{"formula": "thermal ALD of Al3Ta on Al-terminated Al3Ta(110) from TaCl5, then Al(CH3)3", "case": "doses: 10 Pa for 2 s then 100 Pa for 10 s, with 5 s purges", "xc": "a mean-field microkinetic model on optB88-vdW//rev-vdW-DF2 (worse than guessing on published processes)", "remark": "this model missed its lab check; saturation is unsure, as dense layers rebuild the surface; growth, with solid C favoured; the amount may depend on the film's assumed reach; the co-reactant alone keeps depositing its own metal", "net per-cycle Al growth at 400 °C [atoms/nm²]": 11, "net per-cycle Ta growth at 400 °C [atoms/nm²]": 5.5}